{"compound": "triclinic TaZrHf₂Se₂Te₆", "space_group": "P1", "method": "MGGAC", "electronic DOS in a window of about ±0.4 eV centered on the Fermi energy [states/eV per atom]": 0.364}
{"compound": "tetragonal ZnMg₂N₂", "space_group": "I4/mmm", "system": "at 8 GPa", "method": "rev-vdW-DF2", "computed energy gap [eV]": 0.25}
{"compound": "hexagonal TaN", "space_group": "P6₃/mmc", "method": "optB88-vdW", "electronic DOS in a window of about ±0.4 eV centered on the Fermi energy [states/eV per atom]": 0.281}
{"compound": "Hf6CO2", "space_group": "P-31m", "method": "MS1", "remark": "doubtful: it includes the strain energy of another functional's geometry", "formation energy per atom [eV per atom]": -1.38}
{"compound": "Pd2Au7", "space_group": "P-31m", "method": "EAM (force field)", "B_0 [GPa]": 172}
{"compound": "tetragonal AlPtCoTi", "space_group": "I4̄m2", "method": "EAM (force field)", "remark": "doubtful: it relaxed to a cell whose proportions differ from the given one's by over 8%; without LO-TO splitting", "ω_max(Γ) [cm-1]": 318}
{"compound": "orthorhombic Ni₃Ba₂S₅", "space_group": "Cmmm", "method": "LDA+SOC", "computed energy gap [eV]": 0.00}
{"compound": "tetragonal Ga₂FeMn", "space_group": "P4/mmm", "method": "PBEsol+DMFT", "largest local d moment surviving at long times in the paramagnet [μ_B]": 2.568, "instantaneous d-shell moment (maximum over sites) [μ_B]": 2.967}